DFT results

LaPdAl11 (C2/m) was studied in r²SCAN, where its average volume of lanthanum atoms by Bader partitioning equals 22.5 Å³, its average volume of palladium atoms by Bader partitioning equals 27.3 Å³ and its average volume of aluminum atoms by Bader partitioning equals 16.1 Å³. Within r²SCAN, CaAg(SeO3)2 (C2/c) is found to have an average volume of silver atoms by Bader partitioning of 18.6 Å³, an average volume of calcium atoms by Bader partitioning of 12.1 Å³, an average volume of selenium atoms by Bader partitioning of 15.7 Å³ and an average volume of oxygen atoms by Bader partitioning of 14.7 Å³. Within r²SCAN, Sc2SbO (Pmmn) is found to have an average volume of scandium atoms by Bader partitioning of 11.0 Å³, an average volume of antimony atoms by Bader partitioning of 38.0 Å³ and an average volume of oxygen atoms by Bader partitioning of 12.1 Å³. Na4CuAuAs2 (C2/m) was studied in r²SCAN, where its average volume of sodium atoms by Bader partitioning equals 10.1 Å³, its average volume of copper atoms by Bader partitioning equals 21.1 Å³, its average volume of gold atoms by Bader partitioning equals 32.6 Å³ and its average volume of arsenic atoms by Bader partitioning equals 38.5 Å³. CrRh4Ga3 (R-3m) was studied in r²SCAN, where its average volume of chromium atoms by Bader partitioning equals 9.9 Å³, its average volume of rhodium atoms by Bader partitioning equals 16.5 Å³ and its average volume of gallium atoms by Bader partitioning equals 11.0 Å³. Zr3SiC2 (P63/mmc) was studied in r²SCAN, where its average volume of zirconium atoms by Bader partitioning equals 12.7 Å³, its average volume of silicon atoms by Bader partitioning equals 24.0 Å³ and its average volume of carbon atoms by Bader partitioning equals 14.7 Å³. Within r²SCAN, LiRu2O4 (Pnma) is found to have an average volume of lithium atoms by Bader partitioning of 3.4 Å³, an average volume of ruthenium atoms by Bader partitioning of 10.9 Å³ and an average volume of oxygen atoms by Bader partitioning of 11.4 Å³. YScRu (P-62m) was studied in r²SCAN, where its average volume of yttrium atoms by Bader partitioning equals 16.8 Å³, its average volume of scandium atoms by Bader partitioning equals 12.8 Å³ and its average volume of ruthenium atoms by Bader partitioning equals 34.9 Å³. HfZrAl2 (P4/mmm) was studied in r²SCAN, where its average volume of hafnium atoms by Bader partitioning equals 18.0 Å³, its average volume of zirconium atoms by Bader partitioning equals 17.5 Å³ and its average volume of aluminum atoms by Bader partitioning equals 20.1 Å³. Within r²SCAN, MgZr3N (C2/m) is found to have an average volume of magnesium atoms by Bader partitioning of 10.0 Å³, an average volume of zirconium atoms by Bader partitioning of 23.5 Å³ and an average volume of nitrogen atoms by Bader partitioning of 12.7 Å³. Within r²SCAN, BaLu2O4 (Pnma) is found to have an average volume of barium atoms by Bader partitioning of 21.7 Å³, an average volume of lutetium atoms by Bader partitioning of 12.0 Å³ and an average volume of oxygen atoms by Bader partitioning of 14.5 Å³. Within r²SCAN+rVV10, C26H36CoN2O14 (P-1) is found to have an average volume of nitrogen atoms by Bader partitioning of 15.3 Å³, an average volume of hydrogen atoms by Bader partitioning of 4.1 Å³, an average volume of cobalt atoms by Bader partitioning of 9.3 Å³, an average volume of carbon atoms by Bader partitioning of 9.7 Å³ and an average volume of oxygen atoms by Bader partitioning of 16.6 Å³. Cs2CuCl4 (Pnma) was studied in r²SCAN+U+rVV10, where its average volume of cesium atoms by Bader partitioning equals 37.7 Å³, its average volume of copper atoms by Bader partitioning equals 12.8 Å³ and its average volume of chlorine atoms by Bader partitioning equals 33.2 Å³. Within r²SCAN, YMg2Cu3 (P63/mmc) is found to have an average volume of yttrium atoms by Bader partitioning of 16.5 Å³, an average volume of magnesium atoms by Bader partitioning of 6.9 Å³ and an average volume of copper atoms by Bader partitioning of 25.1 Å³. Within r²SCAN+rVV10, C18H12MnNO7 (P-1) is found to have an average volume of nitrogen atoms by Bader partitioning of 12.0 Å³, an average volume of hydrogen atoms by Bader partitioning of 6.3 Å³, an average volume of manganese atoms by Bader partitioning of 8.0 Å³, an average volume of carbon atoms by Bader partitioning of 9.9 Å³ and an average volume of oxygen atoms by Bader partitioning of 17.7 Å³. Within r²SCAN+rVV10, C2H9B3Cl2N4 (P-1) is found to have an average volume of carbon atoms by Bader partitioning of 8.8 Å³, an average volume of hydrogen atoms by Bader partitioning of 5.7 Å³, an average volume of boron atoms by Bader partitioning of 2.2 Å³, an average volume of nitrogen atoms by Bader partitioning of 16.6 Å³ and an average volume of chlorine atoms by Bader partitioning of 33.6 Å³. NaNb2O4(PO4) (P212121) was studied in r²SCAN, where its average volume of sodium atoms by Bader partitioning equals 8.7 Å³, its average volume of niobium atoms by Bader partitioning equals 9.1 Å³, its average volume of phosphorus atoms by Bader partitioning equals 2.8 Å³ and its average volume of oxygen atoms by Bader partitioning equals 15.9 Å³. Within r²SCAN+U, BaV(SO4)2 (R-3) is found to have an average volume of barium atoms by Bader partitioning of 23.6 Å³, an average volume of vanadium atoms by Bader partitioning of 10.4 Å³, an average volume of sulfur atoms by Bader partitioning of 3.4 Å³ and an average volume of oxygen atoms by Bader partitioning of 14.3 Å³. Within r²SCAN+rVV10, KPt2Se3 (R-3m) is found to have an average volume of potassium atoms by Bader partitioning of 21.6 Å³, an average volume of platinum atoms by Bader partitioning of 21.5 Å³ and an average volume of selenium atoms by Bader partitioning of 28.2 Å³. Ba2NiSn6 (P-3m1) was studied in r²SCAN, where its average volume of barium atoms by Bader partitioning equals 28.5 Å³, its average volume of nickel atoms by Bader partitioning equals 16.0 Å³ and its average volume of tin atoms by Bader partitioning equals 31.7 Å³. Within r²SCAN+rVV10, TlSnAsSe3 (P21/m) is found to have an average volume of thallium atoms by Bader partitioning of 29.3 Å³, an average volume of tin atoms by Bader partitioning of 24.9 Å³, an average volume of arsenic atoms by Bader partitioning of 17.9 Å³ and an average volume of selenium atoms by Bader partitioning of 28.5 Å³. DyBi2O4I (P4/mmm) was studied in r²SCAN, where its average volume of dysprosium atoms by Bader partitioning equals 13.1 Å³, its average volume of bismuth atoms by Bader partitioning equals 20.4 Å³, its average volume of oxygen atoms by Bader partitioning equals 13.4 Å³ and its average volume of iodine atoms by Bader partitioning equals 40.1 Å³. NaLiCO3 (P-6) was studied in r²SCAN, where its average volume of sodium atoms by Bader partitioning equals 8.5 Å³, its average volume of lithium atoms by Bader partitioning equals 3.1 Å³, its average volume of carbon atoms by Bader partitioning equals 3.2 Å³ and its average volume of oxygen atoms by Bader partitioning equals 16.6 Å³. C22H32N12O10Zn (P-1) was studied in r²SCAN+rVV10, where its average volume of zinc atoms by Bader partitioning equals 8.7 Å³, its average volume of carbon atoms by Bader partitioning equals 8.4 Å³, its average volume of oxygen atoms by Bader partitioning equals 16.7 Å³, its average volume of nitrogen atoms by Bader partitioning equals 13.0 Å³ and its average volume of hydrogen atoms by Bader partitioning equals 4.4 Å³. V2Ir3Pt (Cmmm) was studied in r²SCAN, where its average volume of vanadium atoms by Bader partitioning equals 8.9 Å³, its average volume of iridium atoms by Bader partitioning equals 16.7 Å³ and its average volume of platinum atoms by Bader partitioning equals 15.9 Å³. Within r²SCAN, Nb14MoAl (P4/mmm) is found to have an average volume of niobium atoms by Bader partitioning of 17.7 Å³, an average volume of molybdenum atoms by Bader partitioning of 19.1 Å³ and an average volume of aluminum atoms by Bader partitioning of 16.7 Å³. Li4TaNb3O12 (R3) was studied in r²SCAN, where its average volume of lithium atoms by Bader partitioning equals 3.1 Å³, its average volume of tantalum atoms by Bader partitioning equals 9.2 Å³, its average volume of niobium atoms by Bader partitioning equals 9.1 Å³ and its average volume of oxygen atoms by Bader partitioning equals 13.6 Å³. TaCo2Ru (P4/mmm) was studied in r²SCAN, where its average volume of tantalum atoms by Bader partitioning equals 12.6 Å³, its average volume of cobalt atoms by Bader partitioning equals 11.9 Å³ and its average volume of ruthenium atoms by Bader partitioning equals 16.0 Å³. SrPt3ZnB (P6/mmm) was studied in r²SCAN, where its average volume of strontium atoms by Bader partitioning equals 17.0 Å³, its average volume of platinum atoms by Bader partitioning equals 20.5 Å³, its average volume of zinc atoms by Bader partitioning equals 13.3 Å³ and its average volume of boron atoms by Bader partitioning equals 6.5 Å³. Cs8Au4HBr3 (R-3m) was studied in r²SCAN+rVV10, where its average volume of cesium atoms by Bader partitioning equals 41.1 Å³, its average volume of gold atoms by Bader partitioning equals 51.1 Å³, its average volume of hydrogen atoms by Bader partitioning equals 27.6 Å³ and its average volume of bromine atoms by Bader partitioning equals 47.2 Å³. Within r²SCAN, Hf2Pt2SnGe (Pm) is found to have an average volume of hafnium atoms by Bader partitioning of 14.3 Å³, an average volume of platinum atoms by Bader partitioning of 25.8 Å³, an average volume of tin atoms by Bader partitioning of 22.0 Å³ and an average volume of germanium atoms by Bader partitioning of 19.6 Å³. HfRhCuGa (F-43m) was studied in r²SCAN, where its average volume of hafnium atoms by Bader partitioning equals 12.8 Å³, its average volume of rhodium atoms by Bader partitioning equals 19.6 Å³, its average volume of copper atoms by Bader partitioning equals 13.7 Å³ and its average volume of gallium atoms by Bader partitioning equals 14.2 Å³.